{"formula": "Au", "sg": "#225", "case": "substitutional niobium", "xc": "DFT (PBEsol)", "remark": "this method missed its lab check", "V_rel [Å³]": 0.7, "biaxial strain coefficient of the formation energy, (111) plane, tensile strain positive [meV/%]": -5, "dE_f/dε (uniaxial stress ∥ [100], tensile ε > 0) [meV/%]": -1}
{"formula": "dissociation of adsorbed AlHCl2 into adsorbed AlHCl and Cl on Co(0001)", "xc": "harmonic transition-state theory on r2SCAN+rVV10//rev-vdW-DF2", "remark": "the same calculation in rev-vdW-DF2 missed its lab check on barriers; a bond is so stretched that an adsorbate may be little more than its pieces; the path may not begin at the reactant's pose", "log10 kf(200 °C) in s⁻¹": 12.7, "log10 kf(300 °C) in s⁻¹": 12.6, "log10 kf(400 °C) in s⁻¹": 12.6}
{"formula": "ordered In0.125Al0.875N", "sg": "#8", "case": "carbon interstitial, atomically ordered alloy", "xc": "DFT (r2SCAN)", "remark": "the spin is unsure; a lower state may be missing", "unpaired-spin count for q = +4": 0.0, "unpaired-spin count for q = +2": 0.0, "unpaired-spin count for q = +1": 1, "unpaired-spin count for q = 0": 2, "unpaired-spin count for q = -1": 1, "unpaired-spin count for q = -2": 0.0}
{"formula": "monoclinic HfO2", "sg": "P21/c", "case": "Ti on Hf's site next to a vacancy of O, charge -2, spin 1, on the O site with 4 Hf at a mean 2.20 Å, about C1 symmetry, nucleus: Hf with 7 O at 2.07 to 2.26 Å, 3.39 Å from the atom with the most spin", "xc": "DD-PBE0 on HSE06 geometries", "remark": "hardly checked against measurements for such a metal; the isotropic part lacks core polarization", "isotropic component of the ¹⁷⁷Hf hyperfine tensor [MHz]": 3.79, "axial part (A∥ − A_iso)/2 of the ¹⁷⁷Hf hyperfine tensor [MHz]": -0.12}
{"formula": "solid CH3BCl5NSi (SMILES CN(B(Cl)Cl)[Si](Cl)(Cl)Cl)", "case": "molecular crystal, space group P21/m, 2 formula units per primitive cell", "xc": "r2SCAN+rVV10//rev-vdW-DF2", "remark": "the same calculation in rev-vdW-DF2 missed its lab check on differences between like compounds; melting and decomposition are ignored", "vapour pressure at 0 °C expressed as log₁₀(p/Pa)": 0.5, "vapour pressure at 25 °C expressed as log₁₀(p/Pa)": 1.7, "vapour pressure at 50 °C expressed as log₁₀(p/Pa)": 2.8, "vapour pressure at 100 °C expressed as log₁₀(p/Pa)": 4.4, "temperature for a sublimation pressure of 1 Torr [K]": 307}
{"formula": "the gas-phase dissociative ionization e⁻ + SbMe2(iPr) → SbMe(iPr) + CH3⁺ + 2 e⁻", "xc": "B2GP-PLYP-D3(BJ)//ωB97X-D3(BJ)", "remark": "not checked against measurements", "thermodynamic threshold energy at 0 K [eV]": 12.25}
{"formula": "pair of neutral Br and Sr atoms in vacuum", "case": "lowest state found, head-on (180° c.m. scattering), c.m. energies", "xc": "scalar-relativistic LDA", "remark": "not checked against measurements", "minimum internuclear distance at a collision energy of 1 eV [Å]": 1.965, "minimum internuclear distance at a collision energy of 3 eV [Å]": 1.888, "minimum internuclear distance at a collision energy of 10 eV [Å]": 1.714, "minimum internuclear distance at a collision energy of 30 eV [Å]": 1.468, "minimum internuclear distance at a collision energy of 100 eV [Å]": 1.147, "minimum internuclear distance at a collision energy of 300 eV [Å]": 0.871}
{"formula": "clean W(110) surface", "case": "reaction AlMe2(OiPr) → AlMe(OiPr)* + Me* (AlMe2(OiPr) = isopropoxodimethylaluminium) at a full inhibitor layer of butanethiol (bound by BuSH → C4H9* + S* + ½ H2; 2.7 per nm²), supercell area of 1.48 nm²", "xc": "rev-vdW-DF2//r2SCAN+rVV10", "remark": "not checked against measurements; the inhibitors move aside, over an unknown barrier", "ΔE, separated reactants → adsorbed products [eV]": -0.74}
{"formula": "rock salt Ga0.75Sc0.25N with Lu on 12.5% of the cation sites", "case": "stress-free, one quasi-random Ga30Sc12Lu6N48 cell", "xc": "DFT (PBEsol)", "remark": "the same calculation in r2SCAN+rVV10 missed its lab check", "energy difference from the wurtzite phase, E − E_wurtzite [meV per formula unit]": 309.6}
{"formula": "initially bare Cu(111), then modified (added Cl: 4.6 per nm²)", "case": "recoil ejection of Cl from the surface, kick along the outward normal to the Cl atom, which has 3 Cl-Cu bonds to the surface and is outermost, 0.66 nm² cell at 0 K, one trajectory after a recoil of 3.74 eV", "xc": "r2SCAN molecular dynamics", "peak restoring force on Cl [eV/Å]": 1.84, "vertical distance risen by Cl at the point of strongest force [Å]": 0.76, "outgoing angle θ_out measured from the normal as the Cl gets clear of the surface [degrees]": 1, "lateral kinetic energy of the Cl atom as it clears the surface [eV]": 0.00, "slab kinetic energy as the Cl atom clears the surface [eV]": 0.07, "largest displacement of any substrate atom when the chlorine atom breaks free of the surface [Å]": 0.14}
{"formula": "SiO2 on Si(001)", "case": "Si atom (bonded to 3 O at 1.61 to 1.62 Å and 1 Si at 2.32 Å; 1.4 Å from the defect's centre; 5.1 Å into the amorphous SiO2 from the interface) at an O vacancy (charge 0; 5.3 Å into the amorphous SiO2 from the interface) in a stack", "xc": "hybrid DFT (HSE06)", "remark": "one small model of the interface", "ground-state IAO charge of Si [e]": 1.43}
{"formula": "Ti(NEtMe)4 adsorbed on bare C54-TiSi2(001)", "case": "molecular adsorption, coverage 0.64 nm⁻²", "xc": "r2SCAN+rVV10", "remark": "partly dissociated, with a bond stretched by over 18%; the thin slab distorts; the surface is metastable, as it has a lower form; at best metastable, as a reacted form is lower in r2SCAN+rVV10; a bond of the surface opens", "adsorbate charge state from Bader charge analysis (net charge, electron gain negative) [e]": -0.33, "adsorbate-induced work-function shift, Δφ [eV]": -0.86}
{"formula": "a-InGaZnO4 at a low density of 5.24 g/cm³", "case": "O atom (bonded to 2 In and 1 Zn; 2.69 Å from the defect) at interstitial H (charge -1; as a hydroxyl; nearest metals Zn at 2.4 Å, In at 2.7 Å, Zn at 2.8 Å, In at 2.9 Å and In at 2.9 Å)", "xc": "DFT (r2SCAN)", "remark": "such values missed their lab check; a learned potential made the glass; it may ionize in a larger cell; metals trap two of the electrons, and in HSE06 such forms are almost never as stable as charge +1", "¹⁷O quadrupole coupling constant (C_Q) [MHz]": 3.66, "electric-field-gradient (EFG) asymmetry η": 0.47}
{"formula": "4H-SiC", "sg": "P63mc", "case": "interstitial Ni, 4H polytype, neutral", "xc": "DFT (r2SCAN)", "interatomic separation r(Ni-C) for the 3 C atoms closest to Ni [Å]": 1.98, "Ni–C stretching force constant for the 3 nearest C neighbors [eV/Å²]": 9.8, "4th shortest Ni–C interatomic distance [Å]": 2.00, "k_stretch(Ni–C) for the 4th nearest C [eV/Å²]": 9.1, "interatomic separation r(Ni-Si) for the 3 Si atoms closest to Ni [Å]": 2.25, "Ni–Si stretching force constant for the 3 nearest Si neighbors [eV/Å²]": 4.9}
{"formula": "splitting of chemisorbed CH3F into adsorbed CH3 and a fluorine adatom on Si-terminated TaSi2(10-12)", "xc": "optB88-vdW//rev-vdW-DF2", "remark": "not checked against measurements", "reaction energy for separately adsorbed reactants and products [eV]": -2.06}
{"formula": "(2×2)-O_hcp/Ru(0001) at θ_O = 0.25", "case": "O atom (in ClMoO2; bonded to Mo) of the adsorbed product of the step MoO2Cl2 → MoO2Cl* + Cl*, surface coverage 0.99 nm⁻²", "xc": "r2SCAN on r2SCAN+rVV10 geometries", "remark": "the product may have lower forms", "Bader atomic charge q(O) in the electronic ground state [e]": -0.79, "QTAIM charge of O in the presence of the core hole, including the hole's charge [e]": -0.58, "gain in QTAIM electron population of the adsorbate due to the core hole (exaggerates the charge transfer)": 0.89}